1. Zr6PtSn2 [P-62m]: DFT (r2SCAN) imaginary part of the dielectric constant due to interband transitions at 3 eV 13, imaginary part of the dielectric constant due to interband transitions at 5 eV 8.9
2. tetragonal lanthanum ruthenium gallium boride LaRu2Ga2B [P4/mmm, #123]: DFT (r2SCAN) CIE 1976 lightness 72, a* 4, CIE 1976 b* coordinate 3, chroma (C*_ab) 5
3. Ca2YAg [P4mm]: DFT (r2SCAN) plasma frequency 2.92 eV, √⟨v_F²⟩ 4.31 ×10⁵ m/s, interconnect figure of merit ρλ 26.4 ×10⁻¹⁶ Ω m², lowest Drude plasma frequency 2.76 eV, highest plasma frequency ω_p in any direction 2.99 eV, figure of merit ρλ along the optimal transport axis 26.1 ×10⁻¹⁶ Ω m²
4. tetragonal V-Mo-Al compound V5Mo4Al [P4/mmm, #123]: DFT (r2SCAN) imaginary part of the dielectric constant due to interband transitions at 0.5 eV 141, imaginary part of the dielectric constant due to interband transitions at 0.75 eV 93, imaginary part of the dielectric constant due to interband transitions at 1 eV 61, imaginary part of the dielectric constant due to interband transitions at 1.25 eV 49, imaginary part of the dielectric constant due to interband transitions at 1.5 eV 39, imaginary part of the dielectric constant due to interband transitions at 2 eV 27
5. SrPdAsO6 [P312]: DFT (r2SCAN) hyperbolic spectral bandwidth Δ(ħω) 0.00 eV, absorptive part ε_2 of the interband dielectric function averaged from 800 to 2500 nm 4.8
6. tetragonal Cu-Zn-Ga compound Cu5ZnGa2 [I4/mmm, #139]: DFT (r2SCAN) bulk resistivity times mean free path along the axis where the product is largest 8.84 ×10⁻¹⁶ Ω m²
7. Ce2Sb [I4/mmm]: r2SCAN+rVV10 reflectance at 450 nm 40 %, reflectance at 550 nm 42 %, reflectance at 633 nm 43 %, reflectance at 650 nm 44 %
8. cubic rubidium lithium europium iodide Rb2LiEuI6 [Fm-3m, #225]: hybrid DFT (HSE06) calculated minimum direct energy gap 0.45 eV